First-principles data

Crystal & Space group & Functional & Modulus of rigidity [GPa] & Elastic modulus [GPa] \\
\hline
TiRh$_{2}$Sn$_{2}$ & P$\bar{3}$m1 & r2SCAN & 63 & 166 \\
Pd$_{3}$HgPbSe$_{2}$ & R$\bar{3}$m & r2SCAN & 20 & 55 \\